Computed values

| Compound | Symmetry | Theory | Volume [Å³ per atom] |
|---|---|---|---|
| FrAuGa | Cmce | r2SCAN | 37 |